When NaCaPuF6 (P3) is calculated with r2SCAN+U, the mean Bader charge (Na) is 0.91 e, the mean Bader charge (Ca) is 1.70 e, the mean Bader charge (Pu) is 2.34 e and the mean Bader charge (F) is -0.82 e.
When MnRuRhGa (F-43m) is calculated with r2SCAN, the bulk modulus is 211 GPa.
When Fe2P2O7 (P2_1/c) is calculated with HSE06, the theoretical least direct gap is 4.15 eV.
When Mn3Cr3Se8 (R-3m) is calculated with HSE06, the theoretical gap of one spin is 2.95 eV.